Q: What does r2SCAN+rVV10 give for the reaction HfCl3* → HfCl2* + Cl* (further dissociation; following HfCl4 → HfCl3* + Cl*; the grafted Hf is bonded to three N of the surface) on uncovered β-Si3N4(0001) (lateral cell area of 1.50 nm²) (remark: not checked against measurements)?
A: The forward reaction barrier, Ea,fwd is 0.69 eV and the activation energy for the back reaction is 0.16 eV.

Task: estimate the PBEsol ΔSCF on r2SCAN+rVV10 geometries result for a C atom (in CHOS; bonded to H, O and S) of reacted COS (turned into CHOS (with H from the slab, on Ru)) on Ru(0001), with a full layer of H in fcc hollows (coverage 0.99 per nm²) (remark: not checked against measurements; other products may be lower).
Answer: C 1s BE shift (adsorbate-free surface WF added, ref. C bound to O and S in COS gas) -4.14 eV